Computed values

Sn2TiSe6 [R-3] by r2SCAN+D3(BJ) -> DOS within ~0.2 eV of E_F 0.182 states/eV per atom
TiW2Ru [Immm] by HSE12s -> DOS within ~0.2 eV of E_F 0.426 states/eV per atom, ⟨v_F⟩ 6.352 10⁵ m/s
Sr2GaO4 [I4/mmm] by PBEsol (remark: doubtful: the average over energy may be far from the value at the Fermi level itself, and can even change the other way) -> DOS within ~0.2 eV of E_F 1.349 states/eV per atom
Ga3Al2N4As [R3m] by HSE06 (remark: doubtful) -> DOS within ~0.2 eV of E_F 0.093 states/eV per atom
CuGeAsTe [R3m] by vdW-DF3-opt2 -> DOS within ~0.2 eV of E_F 0.305 states/eV per atom, ⟨v_F⟩ 4.489 10⁵ m/s
rutile-type IrO2 by LAK -> DOS within ~0.2 eV of E_F 0.485 states/eV per atom
Si4C3Ge [P-43m], at 8 gigapascals by MS2 -> DOS within ~0.2 eV of E_F 0.141 states/eV per atom
SrCaLi [P4/nmm] by r²SCAN (remark: doubtful) -> DOS within ~0.2 eV of E_F 0.974 states/eV per atom
La2PdZnAs2O2 [P-4m2], -0.8% uniaxial strain along [100] by HSE06 -> DOS within ~0.2 eV of E_F 0.333 states/eV per atom, energy difference ΔE with respect to the unstrained lattice 0.392 meV atom⁻¹, axial stress under uniaxial loading (tensile positive) -0.873 GPa
Cd4SSe2Te [C2/m] by r2SCAN+SOC -> DOS within ~0.2 eV of E_F 0.102 states/eV per atom
Sr2Y [I4/mmm], in the unit cell of Sr2Ca by HISS (remark: doubtful) -> DOS within ~0.2 eV of E_F 1.500 states/eV per atom
SrYGa2 [Amm2], on the lattice of SrCaGa2 by SCAN+rVV10 -> DOS within ~0.2 eV of E_F 0.690 states/eV per atom, ⟨v_F⟩ 3.582 10⁵ m/s
ordered TaGe0.5Si1.5 [Amm2] by MS-PBEl -> DOS within ~0.2 eV of E_F 0.274 states/eV per atom
CaZnSn [P6_3/mmc] by optB88-vdW -> DOS within ~0.2 eV of E_F 0.197 states/eV per atom
NbW [Cmmm] by r²SCAN -> DOS within ~0.2 eV of E_F 0.661 states/eV per atom, ⟨v_F⟩ 7.155 10⁵ m/s, Drude ħω_p (rms average over x, y and z) 8.057 eV, ⟨ρλ⟩ (orientational average) 6.802 10⁻¹⁶ Ω m²
MgRh2B2 [I4/mmm], in the unit cell of MgCo2B2 by PBEsol -> DOS within ~0.2 eV of E_F 0.202 states/eV per atom, Drude ħω_p (rms average over x, y and z) 4.588 eV, ħω_p,ab 5.051 eV, c-axis Drude plasma frequency 3.484 eV, ρλ figure of merit for c-axis transport 28.48 10⁻¹⁶ Ω m²
Zr4AgGa [I422], uniaxial strain ∥ [100]: -2.4% by r²SCAN -> DOS within ~0.2 eV of E_F 1.082 states/eV per atom, energy difference ΔE with respect to the unstrained lattice 3.208 meV atom⁻¹, axial stress under uniaxial loading (tensile positive) -1.696 GPa
MgIr3 [Imm2] by LDA -> DOS within ~0.2 eV of E_F 0.477 states/eV per atom, ⟨v_F⟩ 5.480 10⁵ m/s
LuScSe2 [R3m] by mBEEF -> DOS within ~0.2 eV of E_F 0.314 states/eV per atom, ⟨v_F⟩ 3.101 10⁵ m/s
Ti6InGe [P-6m2] by r²SCAN -> DOS within ~0.2 eV of E_F 0.738 states/eV per atom
RuPtNi2Ge2 [P4mm] by HSE12s -> DOS within ~0.2 eV of E_F 0.218 states/eV per atom, spin polarization P close to the Fermi level -55.55 %, highest spin magnetic moment among all atomic sites 1.214 μ_B
Zn3Al [P6_3/mmc] by PBEsol+SOC -> DOS within ~0.2 eV of E_F 0.291 states/eV per atom
Nb2IrPd [P4/mmm] by N12 -> DOS within ~0.2 eV of E_F 0.804 states/eV per atom, ⟨v_F⟩ 4.814 10⁵ m/s, Drude ħω_p (rms average over x, y and z) 6.358 eV, ħω_p,ab 6.758 eV, c-axis Drude plasma frequency 5.471 eV, ⟨ρλ⟩ (orientational average) 6.694 10⁻¹⁶ Ω m²
WRuAl [I4mm] by TM -> DOS within ~0.2 eV of E_F 0.459 states/eV per atom, ⟨v_F⟩ 4.764 10⁵ m/s, Drude ħω_p (rms average over x, y and z) 4.683 eV, ħω_p,ab 4.569 eV, c-axis Drude plasma frequency 4.904 eV, ⟨ρλ⟩ (orientational average) 12.08 10⁻¹⁶ Ω m²